First-principles data

Calculations on a sheet of BiSbSeTe2 (space group R3m) (3 layers) with HSE06 hybrid DFT yield a calculated band-gap energy of 0.72 eV.
Calculations on RbNa2AsCl6 (space group R-3) with LAK (remark: doubtful: it includes the strain energy of another functional's geometry) yield an E_f of -1.64 eV atom⁻¹.
With r2SCAN meta-GGA, we obtain for Li_Mg (site 1 of 3) in Mg3MoO6 (space group R3, rhombohedral) (1 out of 21) a calculated largest spacing between adjacent energy levels near the Fermi level of 2.677 eV and a calculated gap between the highest occupied and lowest unoccupied levels of 0.000 eV.
Calculations on a (110)-oriented Hf5MoRu4 surface (space group P4/mmm, tetragonal) (9.1-Å-thick slab) with HISS yield an electronic density of states near the Fermi level (within about 0.2 eV) of 0.517 states/eV per atom.
With r2SCAN meta-GGA, we obtain for Cl_F (1-fold site) in CsSbF4 (space group C2, monoclinic) (1 out of 16) a substitutional energy of 2.04 eV.
With DFT (PBEsol), we obtain for a (001) film of VW (approximately 9 Å thick, {110} in cubic notation) a unit cell dimension a of 3.064 Å, a cell length b of 4.297 Å, an average nearest-neighbour interatomic distance of 2.590 Å and a thickness excluding van der Waals radii of 6.385 Å.
Calculations on CuAsF5 (space group C2/c, monoclinic) with rVV10 (remark: not the ground state; without LO-TO splitting) yield a maximum zone-center phonon frequency (no LO-TO splitting) of 605 cm-1.
With BEEF-vdW, we obtain for TaPd5 (space group P2/m, monoclinic) an electronic density of states near the Fermi level (within about 0.4 eV) of 0.528 states/eV per atom.
With vdW-DF-C09, we obtain for FeCo7Ni2 (space group P-1) an electronic density of states near the Fermi level (within about 0.4 eV) of 1.151 states/eV per atom, a near-E_F spin polarization of -56.26 % and a highest spin moment of any atom of 2.556 μB.
With HSE06 hybrid DFT, we obtain for Ag6InSb (space group I4/mmm, tetragonal) an average volume per atom of 19.6 A^3/atom.
With HSE06 hybrid DFT, we obtain for a (11-20)-oriented Cs2LiCrBr6 surface (space group P-3m1, trigonal) (11.2-Å-thick slab) a calculated band-gap energy of 2.50 eV.
Calculations on a (100) film of Hf3Al2 (thickness ≈ 11 Å) with BEEF-vdW yield an electronic density of states near the Fermi level (within about 0.2 eV) of 1.113 states/eV per atom.
Calculations on neutral Ni_Ge in SrNiSn2Ge (space group I4mm, tetragonal) (25 atoms per supercell, pure elements as reference) with PET-OMat-S (machine-learned potential) yield an E_f of 0.78 eV.
Calculations on Bi_Sn in La2SnO5 (space group Pbam, orthorhombic) (1 out of 4) with r2SCAN meta-GGA yield a unit cell dimension a of 6.582 Å, a cell length b of 9.809 Å, a unit cell dimension c of 3.430 Å, an avg. dopant–NN distance (6 neighbors) of 2.282 Å and a ΔV_atom/V_atom of 1.629 %.
With MACE-MPA-0 (machine-learned potential), we obtain for neutral V_Sc in ScPd5Te (space group P4/mmm, tetragonal) (28 atoms per supercell, pure elements as reference) an E_f of 4.45 eV.
With PET-MAD-S 1.6 (machine-learned potential), we obtain for As_Ge (site 7 of 7) in Pt5Ni3Ge7Si (space group Pm, monoclinic) (1 out of 21) a substitutional energy of 0.23 eV.
Calculations on Br substituting for Te in La3RuTe (space group C2/m) (1 in 6) with DFT (PBEsol) yield an electronic density of states near the Fermi level (within about 0.4 eV) of 0.739 states/eV per atom.
Calculations on a neutral Ga-on-Fe antisite in FeInGaO4 (space group Imma) (28-atom cell) with HSE12s yield a cell spin magnetic moment of 12.08 μB and a highest spin moment of any atom of 3.675 μB.
Calculations on the (110) surface of YSc2In2N5 (space group I4/mmm) (9.3 Å film) with HSE06 hybrid DFT yield an electron affinity (EA) of 3.09 eV.
Calculations on a (100)-oriented InGa3Al2N6 surface (space group C2, monoclinic) (14.4-Å-thick slab) with r2SCAN+D3(BJ) yield an IP of 5.90 eV.
Calculations on Cd_In in InB4P5 (space group Imm2, orthorhombic) (1 out of 5) with OFR2 (remark: doubtful: it includes the strain energy of another functional's geometry) yield a substitutional energy of -0.19 eV.
With HSE06 hybrid DFT, we obtain for neutral V_Se in shandite Co3Sn2Se2 (space group R-3m, rhombohedral) (28 atoms per supercell, pure elements as reference) (remark: doubtful: it includes the strain energy of another functional's geometry) an E_f of 2.04 eV.
With DFT (PBEsol), we obtain for a (100) film of TaCoNi2 (around 7 angstroms thick, outermost cobalt swapped out for iron) a net spin moment of 0.28 μB per atom.
With HSE06 hybrid DFT, we obtain for a (010)-oriented Ag3Zn3Ga2 surface (space group C2/m, monoclinic) (5.1-Å-thick slab) an electronic density of states near the Fermi level (within about 0.2 eV) of 0.255 states/eV per atom.
With DFT (PBEsol), we obtain for Al_Ga in La2Ni3Ga2 (space group P21/m, monoclinic) (1 out of 8) a substitutional energy of 0.08 eV.
Calculations on Ru3Co (space group P63/mmc) with CHGNet 0.3.0 (machine-learned potential) yield an average volume per atom of 13.2 A^3/atom.
Calculations on K2LaReN4 (space group I-4) with r2SCAN meta-GGA yield an electron effective mass of 0.92 m_0.
With DFT (PBEsol), we obtain for a (100)-oriented FrAuSe surface (space group Cmcm, orthorhombic) (10.9-Å-thick slab) a calculated minimum direct energy gap of 1.488 eV.
Calculations on a (110)-oriented Cs2TlRuF6 surface (space group Fm-3m, cubic) (9.8-Å-thick slab) with DFT (PBEsol) yield a net spin moment of 0.10 μB per atom.
Calculations on Br_S (5-fold site) in BaLaAgS3 (space group Cmcm, orthorhombic) (1 out of 18) with HSE06 hybrid DFT (remark: doubtful: it includes the strain energy of another functional's geometry) yield a substitutional energy of 0.93 eV.
With DD-RSH-CAM, we obtain for neutral V_Pb (site 3 of 3) in PbSiO3 (space group P2/c, monoclinic) (simulation box of 60 atoms) a calculated largest spacing between adjacent energy levels near the Fermi level of 4.013 eV and a calculated gap between the highest occupied and lowest unoccupied levels of 0.734 eV.
Calculations on Ca2MgCu4 (space group I4/mcm) with r2SCAN meta-GGA yield a calculated band-gap energy of 0.00 eV.